Computed values

crystal, space group, system, functional, remark, maximum atomic displacement in the host lattice [Å]
Pd12AgSn3, P4/mmm, "neutral B interstitial, 32-atom host supercell", r²SCAN, -, 0.162
MoCo2Al, P4/mmm, "neutral C interstitial, 32-atom host supercell", r²SCAN, -, 0.146
SnSi5C6, Pmm2, "neutral O interstitial, 48-atom host supercell", HSE, -, 0.423
TaP, I41md, "neutral native Ta interstitial, 36-atom host supercell", r²SCAN, -, 1.665
Ca2Ru3O8, C2/m, "neutral Cu interstitial, 26-atom host supercell", GGA-PBEsol, -, 0.198
KICl2, R-3m, "neutral I interstitial, 28-atom cell", HSE, -, 0.734
Y2FeC2, C2/m, "neutral C monovacancy (next to 2 Fe), 30-atom host supercell", r²SCAN, -, 0.211
VF3, Pm-3m, "neutral native vanadium interstitial, 32-atom host supercell", r²SCAN, -, 0.183
CsScS2, R-3m, "neutral native Sc interstitial, 28-atom host supercell", r²SCAN, -, 0.390
YCoSb2, P4/nmm, "neutral H interstitial, 32-atom cell", GGA-PBEsol, -, 0.127
SrCoSeO6, P312, "neutral native Sr interstitial, 27-atom host supercell", r²SCAN, -, 0.390
ZrVO4, C2/m, "neutral Ar interstitial, 36-atom cell", HSE, -, 0.245
AuCu14Zn, Amm2, "neutral C interstitial, 48-atom cell", r²SCAN, -, 0.125
YWN3, Cmcm, "neutral W interstitial, 30-atom cell", r²SCAN, -, 0.945
Hf2Mo2C3, P-1, "neutral native Hf interstitial, 35-atom host supercell", r²SCAN, -, 0.444
V6GeSb, Pm-3, "neutral N interstitial, 32-atom host supercell", r²SCAN, -, 0.288
ZrCu3, C2/m, "neutral B interstitial, 36-atom host supercell", r²SCAN, -, 0.734
KBaTa2O6, Fm-3m, "neutral native K interstitial, 30-atom host supercell", r²SCAN, -, 1.085
MgHf3Pd4, P4/mmm, "neutral N interstitial, 32-atom cell", r²SCAN, -, 0.486
Sc3InGaN5, R3m, "neutral O interstitial, 40-atom host supercell", r²SCAN, -, 0.458
RhCu4, I4/m, "neutral O interstitial, 30-atom host supercell", r²SCAN, -, 0.255
NbW3S7Se, Cm, "neutral native S interstitial, 24-atom host supercell", r2SCAN+D3(BJ), "doubtful: the cells may differ in a second way, such as a distortion that only some of them made, so their differences needn't come from the stated change", 1.043
NaSrVF6, P312, "neutral F monovacancy, 27-atom host supercell", r²SCAN, -, 0.394
Sr2GeO4, I4/mmm, "neutral native Ge interstitial, 35-atom host supercell", GGA-PBEsol, -, 1.509